First-principles data

trigonal PtCuAl3 [#156] by GGA-PBE => a 4.240 angstrom, length of lattice vector c 5.071 angstrom, calculated density 7.143 g/cm^3, mean nearest-neighbour distance 2.493 angstrom, d_min(Al–first shell) 2.457 angstrom, longest Al bond length in the first coordination shell 3.091 angstrom
K2NiF4-type Sr2ZrO4 by GGA-PBEsol => a 4.105 angstrom, length of lattice vector c 12.65 angstrom, calculated density 5.149 g/cm^3, mean nearest-neighbour distance 2.156 angstrom, d_min(O–first shell) 2.053 angstrom, longest O bond length in the first coordination shell 2.370 angstrom
orthorhombic Zr2Cr3Fe [#38] by GGA-PBE => a 8.089 angstrom, b 5.077 angstrom, length of lattice vector c 8.676 angstrom
Nd2Co3B2C4 [Cmmm] by GGA-PBE => a 7.683 angstrom, b 8.118 angstrom, length of lattice vector c 3.629 angstrom